With PET-MAD-S 1.6 (machine-learned potential), we obtain for a v_Zn⁰ center (site 2 of 3) in tetragonal Ag1 Al3 Y2 Zn4 (space group P-4m2, no. 115) (30-atom supercell, elemental reference states) a formation energy E_f of 0.72 eV.
With GGA-PBEsol, we obtain for a v_Hf⁰ center (site 2 of 2) in orthorhombic Hf3 Ru4 Zr1 (space group Pmmm, no. 47) (32-atom supercell, elemental reference states) a formation energy E_f of 4.14 eV.
With HSE, we obtain for a v_Al⁰ center (site 3 of 3) in rhombohedral Al9 Ca1 Sr2 (space group R-3m, no. 166) (48-atom supercell, elemental reference states) (remark: doubtful: it includes the strain energy of another functional's geometry) a formation energy E_f of 0.99 eV.
With r²SCAN, we obtain for a neutral Al-on-Nb antisite in Ti2NbAl3 (space group Cmmm) (36-atom cell, from the pure elements) a formation energy E_f of 0.21 eV.
With PET-OMat-S (machine-learned potential), we obtain for a v_Pd⁰ center (6-fold site) in monoclinic Pd7 Si2 Sr3 (space group C2/m, no. 12) (36-atom supercell, elemental reference states) a formation energy E_f of 1.70 eV.
Calculations on a Re_Nb⁰ center (site 2 of 2) in orthorhombic Mo1 Nb2 Re1 Se8 (space group Pmm2, no. 25) (24-atom supercell, elemental reference states) with DFT-LDA (remark: doubtful: it includes the strain energy of another functional's geometry) yield a formation energy E_f of 1.17 eV.
With SevenNet-0 (machine-learned potential), we obtain for a Li_i⁰ center in hexagonal Ge3 Mg2 O8 (space group P63mc, no. 186) (26-atom supercell, elemental reference states) a formation energy E_f of -1.16 eV.
With HSE, we obtain for a neutral In-on-As antisite (site 3 of 3) in InGa5As3Sb3 (space group Pm) (24-atom cell, from the pure elements) (remark: doubtful: it includes the strain energy of another functional's geometry) a formation energy E_f of 2.12 eV.
Calculations on a v_Ga⁰ center (site 2 of 7) in monoclinic As1 Ga7 P4 Sb2 (space group Cm, no. 8) (28-atom supercell, elemental reference states) with r²SCAN yield a formation energy E_f of 3.98 eV.
With SCAN+rVV10, we obtain for a N_P⁰ center (site 2 of 4) in rhombohedral Al1 Ga6 N3 P4 (space group R3m, no. 160) (56-atom supercell, elemental reference states) (remark: doubtful: it includes the strain energy of another functional's geometry) a formation energy E_f of -0.07 eV.
Calculations on a v_Hf⁰ center (site 1 of 4) in trigonal Hf4 S1 Se9 Zr1 (space group P3m1, no. 156) (45-atom supercell, elemental reference states) with rVV10 yield a formation energy E_f of 6.74 eV.
With r²SCAN, we obtain for a v_Mg⁰ center (site 2 of 2) in monoclinic Cd2 Mg1 S3 (space group Cm, no. 8) (36-atom supercell, elemental reference states) a formation energy E_f of 6.45 eV.
Calculations on a v_Na⁰ center in rhombohedral Na1 O6 Sr3 Ta1 (space group R-3c, no. 167) (44-atom supercell, elemental reference states) with r2SCAN+D3(BJ)-ATM yield a formation energy E_f of 3.87 eV.
With MACE-MPA-0 (machine-learned potential), we obtain for a Sr_i⁰ center in tetragonal Au2 Ba4 O8 Sr1 (space group I4/mmm, no. 139) (30-atom supercell, elemental reference states) a formation energy E_f of -1.24 eV.
With GGA-PBEsol, we obtain for a v_Si⁰ center (site 2 of 8) in monoclinic Pd3 Pt4 Si8 Ti1 (space group Pm, no. 6) (32-atom supercell, elemental reference states) a formation energy E_f of 1.35 eV.
Calculations on a neutral B interstitial in Ta5NbMo6 (space group Immm) (24-atom cell, from the pure elements) with PET-OMAD-S (machine-learned potential) yield a formation energy E_f of 0.92 eV.
With r2SCAN-L, we obtain for a Va_P⁰ center in cubic P1 V3 (space group Pm-3n, no. 223) (32-atom supercell, V-rich conditions) (remark: doubtful: it includes the strain energy of another functional's geometry) a formation energy E_f of 3.38 eV.
Calculations on a neutral Co-on-Zr antisite in Zr4Co7Ge6 (space group Im-3m) (34-atom cell, from the pure elements) with PET-OMat-S (machine-learned potential) yield a formation energy E_f of 3.07 eV.
Calculations on a v_Pt⁰ center in trigonal Co2 Ni1 Pt3 (space group P-3, no. 147) (36-atom supercell, elemental reference states) with DFT-LDA (remark: doubtful: it includes the strain energy of another functional's geometry) yield a formation energy E_f of 2.26 eV.
Calculations on a Nb_i⁰ center in trigonal C1 Nb10 Si6 (space group P-31m, no. 162) (34-atom supercell, elemental reference states) with HSE (remark: doubtful: it includes the strain energy of another functional's geometry) yield a formation energy E_f of 5.11 eV.
Calculations on a v_Ti⁰ center (site 1 of 2) in tetragonal Al1 Ti3 (space group I4/mmm, no. 139) (36-atom supercell, Ti-rich conditions) with GGA-PBEsol yield a formation energy E_f of 2.36 eV.
Calculations on a v_Te⁰ center (site 3 of 4) in monoclinic Cd3 Te4 Zn1 (space group Pm, no. 6) (32-atom supercell, elemental reference states) with r2SCAN+D4 (remark: doubtful: it includes the strain energy of another functional's geometry) yield a formation energy E_f of 2.95 eV.
With r2SCAN+rVV10, we obtain for a Va_Br⁰ center in trigonal Br6 Mn1 Rb1 V1 (space group P312, no. 149) (27-atom supercell, elemental reference states) (remark: doubtful: it includes the strain energy of another functional's geometry) a formation energy E_f of 1.48 eV.
Calculations on a v_Al⁰ center in rhombohedral Al1 Cu2 Pt2 (space group R-3m, no. 166) (35-atom supercell, elemental reference states) with PET-OMat-S (machine-learned potential) yield a formation energy E_f of 1.17 eV.